Simulation summary

amorphous HfO2 with 6.7 OH per nm², surface Hf atom (bonded to 6 O, and to Cl of the adsorbate; 3.2 Å below the adsorbate-free surface's top heavy atom) beside intact adsorbed TiCl4, coverage 0.84 per nm²; r2SCAN ΔSCF on r2SCAN+rVV10 geometries (remark: its lab check passed, but had no case like this; one small patch, and a learned potential made the glass; its calibration, in a metal, may not carry over; a bond of the surface opens; less sure for a transition metal in a compound); Hf 4f7/2 XPS binding energy referred to the vacuum level of the surface before adsorption and calibrated to a single measured peak 21.28 eV